DFT results

Within r2SCAN, RuAsTe (space group No. 14) is found to have a lowest optical-branch frequency at the BZ center (negative for an imaginary mode) of 100.9 1/cm. Within HSE06, Cd5S3SeTe (space group No. 44) is found to have a lowest optical-branch frequency at the BZ center (negative for an imaginary mode) of 32.69 1/cm.